First-principles data

HSE06//r2SCAN+rVV10 run on bare GaN(10-10) following hydrogen adsorption, 4.1 × 10¹⁴ cm⁻² H added, reaction H(g) → H(surface), 0.99 nm² supercell (remark: not checked against measurements) finished: cumulative average reaction energy up to this coverage, starting from zero = -3.28 eV
rev-vdW-DF2//r2SCAN+rVV10 run on initially bare Si(111), with adatoms and rest atoms (2×2), after adsorbing 7.8 HBr per nm², reaction HBr(g) → HBr(surface, split or whole), 1.53 nm² cell (remark: r2SCAN+rVV10 missed its lab check on metals; a rebuilt layer, which a real surface needn't reach) finished: cumulative average reaction energy up to this coverage, starting from zero = -1.69 eV, mean ΔE_rxn from 5.9 nm⁻² up to this coverage = -0.38 eV
r2SCAN+rVV10 run on 4H-polytype SiC(000-1) with a single H on each top C atom, after it has adsorbed 4.1 HCl per nm², reaction HCl(g) → HCl(surface, split or whole), 0.98 nm² supercell (remark: this method missed its lab check on metals; a rebuilt layer, which a real surface needn't reach; on the hexagonally stacked one of this polytype's two terraces) finished: cumulative average reaction energy up to this coverage, starting from zero = -0.68 eV, mean ΔE_rxn from 3.1 nm⁻² up to this coverage = -0.51 eV
r2SCAN+rVV10 run on Rh(100) slab, initially bare, with F surface coverage of 20.9 atoms per square nanometre, reaction 1/2 F2(g) → F(surface), 1.15 nm² supercell (remark: this method missed its lab check; a rebuilt layer, which a real surface needn't reach; its electronic state is in doubt; r2SCAN+rVV10's magnetism here may be an artefact) finished: cumulative average reaction energy up to this coverage, starting from zero = -2.55 eV, mean ΔE_rxn from 13.9 nm⁻² up to this coverage = -2.07 eV
HSE06//r2SCAN+rVV10 run on pristine rutile SnO2(110) after adsorption of 0.8 HBr/nm², reaction HBr(g) → HBr(surface, split or whole), 1.29 nm² supercell (remark: not checked against measurements; sensitive to the slab's thickness) finished: cumulative average reaction energy up to this coverage, starting from zero = -2.28 eV
rev-vdW-DF2//r2SCAN+rVV10 run on initially bare α-Al2O3(1-102), after replacing 12.3 O per nm² by S, reaction O(surface) + H2S(g) → S(surface) + H2O(g), 1.22 nm² cell (remark: not checked against measurements; a rebuilt layer, which a real surface needn't reach) finished: cumulative average reaction energy up to this coverage, starting from zero = 0.74 eV, mean ΔE_rxn from 8.2 nm⁻² up to this coverage = 0.84 eV
RPBE//r2SCAN+rVV10 run on Ir(100) slab, initially bare, with S surface coverage of 13.6 atoms per square nanometre, reaction 1/2 S2(g) → S(surface), 1.18 nm² supercell (remark: r2SCAN+rVV10 missed its lab check; a rebuilt layer, which a real surface needn't reach) finished: cumulative average reaction energy up to this coverage, starting from zero = -1.36 eV, mean ΔE_rxn from 10.2 nm⁻² up to this coverage = 0.10 eV
RPBE//r2SCAN+rVV10 run on hydroxyl-terminated monoclinic-phase ZrO2(001) carrying 7.5 bridging OH groups per nm², after 1.9 OH groups per nm² were each replaced by one Br, reaction OH(surface) + 1/2 Br2(g) → Br(surface) + 1/2 O2(g) + 1/2 H2(g), 1.07 nm² supercell (remark: not checked against measurements) finished: cumulative average reaction energy up to this coverage, starting from zero = 1.80 eV